Calculated properties

(011) Ho$_6$Ni$_2$Sn surface [Immm, orthorhombic], half a plane of Sn termination above Ho by DFT (r2SCAN) => outward relaxation of surface Sn atoms relative to the slab center -0.38 Å
(001) SrGaH$_5$ surface [Pnma, orthorhombic], Sr termination above 2 H by DFT (r2SCAN) => outward relaxation of surface Sr atoms relative to the slab center -0.42 Å
(100) TaPt$_3$ surface [Pmmn, orthorhombic], TaPt$_3$ termination above TaPt$_3$ by DFT (r2SCAN) => outward relaxation of surface Ta atoms relative to the slab center -0.18 Å, outward relaxation of surface Pt atoms relative to the slab center 0.01 Å
BaRhGe3 [I4mm], (100) surface, ending in BaRhGe3 over BaRhGe3 by DFT (r2SCAN) => outward relaxation of surface Ba atoms relative to the slab center 0.12 Å, outward relaxation of surface Rh atoms relative to the slab center -0.17 Å
(111) Mg$_3$Nb$_2$O$_8$ surface [C2/m, monoclinic], half a plane of O termination above half a plane of O and Mg by DFT (r2SCAN) => outward relaxation of surface O atoms relative to the slab center 0.00 Å
Pt2SmSi2(101) surface [P4/nmm], top layer a half-occupied layer of Sm, then PtSi by DFT (r2SCAN) => outward relaxation of surface Sm atoms relative to the slab center -0.27 Å
(101) GdCo$_2$Si$_2$ surface [I4/mmm, tetragonal], half a plane of Gd termination above Co by DFT (r2SCAN) => outward relaxation of surface Gd atoms relative to the slab center -0.15 Å
(100) zinc-blende ZnS surface [F-43m, cubic], half a plane of Zn termination above S by DFT (r2SCAN) => outward relaxation of surface Zn atoms relative to the slab center -1.06 Å
(100) LiPrGe$_2$ surface [Pnma, orthorhombic], Li termination above Pr by DFT (r2SCAN) => outward relaxation of surface Li atoms relative to the slab center 0.01 Å
BaGeF6 [R-3m], (01-12) surface, ending in F over 2 F by DFT (r2SCAN) => outward relaxation of surface F atoms relative to the slab center -0.03 Å
(100) YCoAl$_2$ surface [Cmcm, orthorhombic], YCoAl$_2$ termination above YCoAl$_2$ by DFT (r2SCAN) => outward relaxation of surface Y atoms relative to the slab center -0.10 Å, outward relaxation of surface Co atoms relative to the slab center -0.12 Å, outward relaxation of surface Al atoms relative to the slab center -0.04 Å
(010) Sr$_2$PtSn$_2$ surface [C2/m, monoclinic], Sr$_2$PtSn$_2$ termination above Sr$_2$PtSn$_2$ by DFT (r2SCAN) => outward relaxation of surface Pt atoms relative to the slab center -0.28 Å
(10-10) Gd$_3$CuSiS$_7$ surface [P6$_3$, hexagonal], S termination above S and Gd by DFT (r2SCAN) => outward relaxation of surface S atoms relative to the slab center -0.02 Å
(10-10) Mn$_3$Ni surface [P6$_3$/mmc, hexagonal], MnNi termination above 2 Mn by DFT (r2SCAN) => outward relaxation of surface Mn atoms relative to the slab center 0.03 Å, outward relaxation of surface Ni atoms relative to the slab center -0.35 Å
(110) TiTa$_5$C$_3$ surface [C2/m, monoclinic], Ta termination above Ta, 2 C, Ta, Ta and Ti by DFT (r2SCAN) => outward relaxation of surface Ta atoms relative to the slab center -0.17 Å
DyPdGa2 [Cmcm], (001) surface, ending in Ga over DyPd by DFT (r2SCAN) => outward relaxation of surface Ga atoms relative to the slab center -0.25 Å
scandium(III) selenide (Sc$_2$Se$_3$) [Fddd, orthorhombic], (001) slab, ScSe$_2$ termination above Sc$_2$Se$_2$ by DFT (r2SCAN) => outward relaxation of surface Se atoms relative to the slab center 0.09 Å, outward relaxation of surface Sc atoms relative to the slab center -0.28 Å
(311) Nd$_2$HgO$_4$ surface [C2/m, monoclinic], 0.5 O (out of NdO) termination above half a plane of Hg, O, NdO$_{0.5}$ (out of NdO) and NdO by DFT (r2SCAN) => outward relaxation of surface O atoms relative to the slab center -0.14 Å
LaZnPO [P4/nmm], (100) surface, ending in LaZnPO over LaZnPO by DFT (r2SCAN) => outward relaxation of surface La atoms relative to the slab center -0.15 Å, outward relaxation of surface Zn atoms relative to the slab center -0.31 Å, outward relaxation of surface P atoms relative to the slab center -0.03 Å, outward relaxation of surface O atoms relative to the slab center 0.05 Å
(001) Li$_4$P$_2$O$_8$·4H$_2$O surface [P2$_1$/c, monoclinic], H (out of OH) termination above O (out of OH), O, H, H, H, O, PO, LiO, O, 2 Li, O, LiO, PO, O, H, H, H, O, OH, OH and O by DFT (r2SCAN) => outward relaxation of surface H atoms relative to the slab center 0.01 Å
Na5VO5 [Pbcm], (111) surface, ending in half a plane of Na4O2 over 2 Na by DFT (r2SCAN) => outward relaxation of surface O atoms relative to the slab center -0.10 Å, outward relaxation of surface Na atoms relative to the slab center -0.09 Å
MgB4 [Pnma], (001) surface, ending in 2 B over MgB2 by DFT (r2SCAN) => outward relaxation of surface B atoms relative to the slab center -0.24 Å
(10-1) La$_6$Ir$_3$Au$_2$ surface [C2/m, monoclinic], La termination above 2 La by DFT (r2SCAN) => outward relaxation of surface La atoms relative to the slab center -0.04 Å
Ta3GeN [Cmcm], (130) surface, ending in Ge over Ta by DFT (r2SCAN) => outward relaxation of surface Ge atoms relative to the slab center 0.15 Å